Calculated properties

compound & symmetry & case & theory & remark & result \\
\hline
ordered Zr$_{0.5}$Ti$_{0.5}$Si & Amm2 & - & PBEsol & - & volume 16.0 Å³/atom \\
ordered Cd$_{0.5}$Zn$_{0.5}$S & P$\bar{4}$m2 & - & PBEsol & - & lowest optical phonon at the zone centre (negative if imaginary) 61.87 cm⁻¹; mean lattice thermal conductivity at 300 K 14.81 W/(m K); lattice thermal conductivity across the c axis at 300 K 15.23 W/(m K); lattice thermal conductivity along the c axis at 300 K 13.99 W/(m K); mean lattice thermal conductivity at 300 K with a single isotope of each element 15.84 W/(m K) \\
NaCl-type LuSe & - & - & HSE06 & - & density of states within about 0.4 eV of the Fermi level 0.409 states/eV per atom; highest zone-centre vibration of the computed cell 188.3 cm⁻¹ \\
ordered In$_{0.125}$Sc$_{0.125}$Al$_{0.75}$N & P3m1 & - & PBEsol & doubtful: two programs disagree under PBEsol & lattice thermal conductivity along the c axis at 300 K 13.75 W/(m K) \\
Ge$_{2}$Pt$_{3}$ & P$\bar{3}$m1 & lattice parameters set to Rh$_{3}$Ge$_{2}$ values & PBEsol & - & density of states within about 0.2 eV of the Fermi level 0.639 states/eV per atom; Drude plasma energy (mean over directions) 5.733 eV; Drude plasma energy (in the basal plane) 5.691 eV; Drude plasma energy (along c) 5.815 eV; resistivity times mean free path, ρλ (mean over directions) 8.763 10⁻¹⁶ Ω m²; resistivity times mean free path, ρλ (in the basal plane) 8.815 10⁻¹⁶ Ω m² \\
ordered SrS$_{0.5}$Te$_{0.5}$ & P4/mmm & - & r2SCAN+rVV10 & - & theoretical band gap 2.28 eV \\
Ag$_{2}$BiBr$_{3}$Cl$_{3}$Na & P1 & - & WC & - & theoretical smallest direct gap 2.276 eV \\
As$_{3}$I$_{4}$SbTe$_{4}$ & Cm & - & HSE06+D3(BJ) & - & electron effective mass 0.23 m_e \\
Bi2Sb2SSeTe4 & Cm & -1% uniaxial strain along [001] & rVV10 & - & energy relative to the unstrained cell 0.510 meV/atom; uniaxial stress, positive in tension -0.504 GPa \\
hcp Ag & P63/mmc & - & PET-OMAD-S (machine-learned potential) & without LO-TO splitting & highest zone-center phonon 171 cm-1 \\
Ir$_{4}$Nb & I4/m & - & PET-OMat-S (machine-learned potential) & - & bulk modulus 291 GPa \\
alpha-AgGaO2 & R-3m & - & PBEsol on HSE06 bands + SOC & - & hole mobility at 300 K (in the basal plane) 27.64 cm²/(V s); hole mobility at 300 K (along c) 25.89 cm²/(V s); hole mobility at 300 K (in the strained plane, on average) 27.64 cm²/(V s); hole mobility at 300 K (normal to the strained plane) 25.89 cm²/(V s) \\